Computed values

## OH-terminated bixbyite In2O3(111) with a bridging OH density of 3.4 nm⁻², Cl atom (in Cl3Hf; bonded to Hf, and to In of the surface) of reacted HfCl4 (split into Cl3Hf (on In and O) and Cl (on In)), adsorption density 0.56 nm⁻²
HSE06 ΔSCF on r2SCAN+rVV10 geometries results
remark: its lab check passed, but had no case like this; other products may be lower
Cl 2p3/2 core ionization energy (relative to the vacuum level of the surface with no adsorbate, calibrated using one experimental peak): 202.69 eV

## amorphous indium-zinc oxide (5:1 In:Zn), O atom (bonded to 4 In; 3.67 Å from the defect) at interstitial H (charge -1; as a hydroxyl; nearest metals In at 2.4 Å, In at 2.7 Å, In at 2.8 Å, In at 2.8 Å and Zn at 3.2 Å)
LAK on r2SCAN geometries results
remark: such values missed their lab check; a learned potential made the glass; it may ionize in a larger cell; metals trap two of the electrons, and in HSE06 such forms are almost never as stable as charge +1; includes a lasting rearrangement of the glass
¹⁷O quadrupole coupling constant (C_Q): 3.73 MHz

## La on Si's site with added H near the interface of nitrided SiO2 on the polar faces of 4H-SiC, interface 1, nitrided SiO2 against the Si face ((0001)) of 4H-SiC, 2.9 Å into the 4H-SiC
r²SCAN results
remark: one site in one model; not checked against measurements
passivation energy (negative if exothermic) relative to molecular H2, for E_F at the 4H-SiC mid-gap: 0.82 eV

## glassy La2Si2O7, one H2O molecule, most favorable site in one cell, center to nearest glass atom 1.25 Å before insertion, shortest contact after insertion 1.49 Å for H–O
rev-vdW-DF2 on r2SCAN+rVV10 geometries results
remark: not checked against measurements; a learned potential made the glass; bonds of the glass change; for the intact gas, which may also react with the glass; counted from a lower form of the glass
dissolution energy (referenced to the free gas, negative if favorable): -1.37 eV

## solid Cr(C7H5F3)(CO)3 (C7H5F3 has SMILES FC(F)(F)c1ccccc1), molecular crystal, space group P21/c, Z = 4 in the primitive cell
PBE0-D4//rev-vdW-DF2 results
remark: the same calculation in rev-vdW-DF2 missed its lab check on differences between like compounds; a free molecule wasn't fully relaxed
static sublimation energy without vibrational contributions: 95.9 kJ mol⁻¹
enthalpy change on sublimation at 298 K: 89.8 kJ mol⁻¹
D4 dispersion contribution to the static sublimation energy: 86.2 kJ mol⁻¹

## decomposition of surface-bound COOH to surface-bound COH and oxygen adatom on Rh(100)
r2SCAN+rVV10//rev-vdW-DF2 results
remark: the same calculation in rev-vdW-DF2 missed its lab check
activation barrier relative to the adsorbed reactant: 1.13 eV

## fluorine interstitial defect in a-In-Ga-O, In/Ga = 1/2
HSE06 results
remark: a learned potential made the glass; not checked against measurements; a lower hop is often missed; one hop doesn't show how mobile it is
standard deviation across sites of the lowest single-hop activation energy of F, charge -1: 0.40 eV

## reaction Mo(CH3C(CH2)(CH3)N)((CH3)3CN)* → Mo((CH3)3CN)* + CH3C(CH2)(CH3)N* on Mo/Si-terminated tetragonal MoSi2(110)
r2SCAN+rVV10//rev-vdW-DF2 results
remark: this method puts whole depositions too far uphill
ΔE_rxn (species adsorbed separately): 0.58 eV

## amorphous gallium-zinc oxide (2:1 Ga:Zn), O atom (bonded to 1 Ga and 2 Zn; 2.68 Å from the defect) at interstitial H (charge -1; as a hydroxyl; nearest metals Zn at 2.2 Å, Zn at 2.5 Å, Ga at 2.5 Å, Ga at 2.7 Å and Ga at 2.7 Å)
HSE06 on r2SCAN geometries results
remark: such values missed their lab check; a learned potential made the glass; the structure isn't a minimum in HSE06; metals trap two of the electrons; includes a lasting rearrangement of the glass
¹⁷O quadrupole coupling constant (C_Q): 4.69 MHz

## amorphous gallium-zinc oxide (1:2 Ga:Zn), O atom (bonded to 1 Ga and 3 Zn; to 1 Ga and 2 Zn without the defect; 3.34 Å from the defect) at interstitial H (charge +1; as a hydroxyl; nearest metals Zn at 2.3 Å, Zn at 2.4 Å, Ga at 2.6 Å, Zn at 2.7 Å and Zn at 3.1 Å)
LAK on r2SCAN geometries results
remark: such values missed their lab check; a learned potential made the glass; includes a lasting rearrangement of the glass
¹⁷O quadrupole coupling constant (C_Q): 3.91 MHz

## amorphous indium-zinc oxide (2:1 In:Zn), In atom (bonded to 5 O at 2.13 to 2.22 Å), quenched sample no. 3, free of defects
HSE06 on r2SCAN geometries results
remark: such values missed their lab check, which had only other elements; a learned potential made the glass; the sign means little, as η is near 1
quadrupole coupling constant C_Q of ¹¹⁵In: -152 MHz

## pristine Co(0001) surface, reaction AlMe3 → AlMe2* + Me* (dissociative adsorption), 0.84 nm² supercell
r2SCAN+rVV10 results
remark: not checked against measurements
energy change from the separated reactants to the product, at the best site located: -1.94 eV